compound; functional; remark; log10 of the thermal desorption rate constant k_des in s⁻¹ at 200 °C; log10 of the thermal desorption rate constant k_des in s⁻¹ at 300 °C; log10 of the thermal desorption rate constant k_des in s⁻¹ at 400 °C
Ti(N(CH3)2)3Cp adsorbed on Si-terminated C54-TiSi2(111); detailed balance with unit sticking on rev-vdW-DF2; this method missed its lab check on binding energies; 8.3; 10.3; 11.7